compound  space group  method  result
NaLaTi2O6  R3  r²SCAN  elastic tensor component C13 76.25 GPa; elastic tensor component C33 243.7 GPa; elastic tensor component C44 45.51 GPa; Poisson's ratio from the Hill-averaged bulk and shear moduli 0.312; polycrystalline P-wave velocity 6.885 km s⁻¹; isotropic aggregate V_S 3.596 km s⁻¹
Rb2YScS4  P-3m1  PBEsol  elastic tensor component C13 26.87 GPa; elastic tensor component C33 92.15 GPa; elastic tensor component C44 28.89 GPa; Poisson's ratio from the Hill-averaged bulk and shear moduli 0.247; polycrystalline P-wave velocity 4.940 km s⁻¹; isotropic aggregate V_S 2.864 km s⁻¹
SnSbAsO6  P312  SOGGA  elastic tensor component C13 66.35 GPa; elastic tensor component C33 117.6 GPa; elastic tensor component C44 37.98 GPa; Poisson's ratio from the Hill-averaged bulk and shear moduli 0.317; polycrystalline P-wave velocity 5.568 km s⁻¹; isotropic aggregate V_S 2.881 km s⁻¹
Ru3Cu2Ag  P3m1  PBEsol  elastic tensor component C13 119.4 GPa; elastic tensor component C33 346.7 GPa; elastic tensor component C44 67.93 GPa; largest local magnetic moment (spin contribution) 0.194 μB; orientationally averaged unscreened plasma frequency 5.598 eV; basal-plane Drude plasma energy ħω_p 6.283 eV
Fe8B3C  P422  PBEsol  elastic tensor component C13 147.8 GPa; elastic tensor component C33 402.7 GPa; elastic tensor component C44 144.2 GPa; largest local magnetic moment (spin contribution) 1.723 μB; Poisson's ratio from the Hill-averaged bulk and shear moduli 0.260; polycrystalline P-wave velocity 7.510 km s⁻¹
CsScTe2  P63/mmc  LDA  elastic tensor component C13 24.18 GPa; elastic tensor component C33 71.75 GPa; elastic tensor component C44 24.65 GPa; Poisson's ratio from the Hill-averaged bulk and shear moduli 0.262; polycrystalline P-wave velocity 3.395 km s⁻¹; isotropic aggregate V_S 1.928 km s⁻¹
Y2SiSe  R-3m  PBEsol  elastic tensor component C13 52.75 GPa; elastic tensor component C33 120.9 GPa; elastic tensor component C44 64.76 GPa; orientationally averaged unscreened plasma frequency 2.538 eV; basal-plane Drude plasma energy ħω_p 2.722 eV; unscreened plasma frequency along c 2.123 eV
Sr3SSe2  P-3m1  HISS  elastic tensor component C13 31.40 GPa; elastic tensor component C33 81.73 GPa; elastic tensor component C44 38.93 GPa; Poisson's ratio from the Hill-averaged bulk and shear moduli 0.228; polycrystalline P-wave velocity 4.624 km s⁻¹; isotropic aggregate V_S 2.744 km s⁻¹
chalcopyrite LiGaSe2  -  HSE06  elastic tensor component C13 33.86 GPa; elastic tensor component C33 56.99 GPa; elastic tensor component C44 29.75 GPa; Poisson's ratio from the Hill-averaged bulk and shear moduli 0.285; polycrystalline P-wave velocity 3.974 km s⁻¹; isotropic aggregate V_S 2.180 km s⁻¹
CsRbPdH2  R3m  PBEsol  elastic tensor component C13 7.27 GPa; elastic tensor component C33 23.17 GPa; elastic tensor component C44 4.38 GPa; Poisson's ratio from the Hill-averaged bulk and shear moduli 0.344; polycrystalline P-wave velocity 2.233 km s⁻¹; isotropic aggregate V_S 1.088 km s⁻¹
LiFePb2O6  R3  PBEsol  elastic tensor component C13 37.90 GPa; elastic tensor component C33 73.44 GPa; elastic tensor component C44 42.52 GPa; largest local magnetic moment (spin contribution) 1.398 μB; Poisson's ratio from the Hill-averaged bulk and shear moduli 0.246; polycrystalline P-wave velocity 4.035 km s⁻¹
NaLaTe2  R-3m  PBEsol  elastic tensor component C13 18.95 GPa; elastic tensor component C33 35.68 GPa; elastic tensor component C44 15.91 GPa; Poisson's ratio from the Hill-averaged bulk and shear moduli 0.265; polycrystalline P-wave velocity 3.115 km s⁻¹; isotropic aggregate V_S 1.760 km s⁻¹
AcAgOS  P4/nmm  PBEsol  elastic tensor component C13 56.89 GPa; elastic tensor component C33 93.31 GPa; elastic tensor component C44 37.25 GPa; Poisson's ratio from the Hill-averaged bulk and shear moduli 0.290; polycrystalline P-wave velocity 3.978 km s⁻¹; isotropic aggregate V_S 2.162 km s⁻¹
MgCd4Se5  I-4m2  PBEsol  elastic tensor component C13 45.01 GPa; elastic tensor component C33 61.22 GPa; elastic tensor component C44 22.25 GPa; Poisson's ratio from the Hill-averaged bulk and shear moduli 0.363; polycrystalline P-wave velocity 3.702 km s⁻¹; isotropic aggregate V_S 1.714 km s⁻¹
BaPtZnIn  R3m  PBEsol  elastic tensor component C13 35.90 GPa; elastic tensor component C33 64.46 GPa; elastic tensor component C44 13.17 GPa; Poisson's ratio from the Hill-averaged bulk and shear moduli 0.353; polycrystalline P-wave velocity 3.116 km s⁻¹; isotropic aggregate V_S 1.484 km s⁻¹
LiYTe2  P4/mmm  vdW-DF-cx  elastic tensor component C13 20.15 GPa; elastic tensor component C33 142.6 GPa; elastic tensor component C44 17.38 GPa; Poisson's ratio from the Hill-averaged bulk and shear moduli 0.276; polycrystalline P-wave velocity 4.091 km s⁻¹; isotropic aggregate V_S 2.275 km s⁻¹